DFT results

We ran r2SCAN on Al on the Co site at the CSL interface between Si-terminated CoSi2(111) and Si-terminated 3C-SiC(111) (solute at its lowest-energy site, one per 1.10 nm², with SiC strained 1.5% and 1.5% to fit a 9:13 surface-cell match at 13.9° rotation) (remark: an idealized interface, with no sites tried inside the SiC) and found that its minimum Al-Si distance from the solute is 2.47 Å, its minimum Al-C distance from the solute is 3.21 Å, its minimum Al-Co distance from the solute is 3.25 Å, its Q_Bader(Al solute) is 1.90 e and its Voronoi cell volume of the Al solute is 15.1 Å3.